{"compound": "Zn2BaSiGeO7", "space_group": "P21/m, #11", "method": "GGA-PBEsol", "volume per atom [Å³/atom]": 14.5}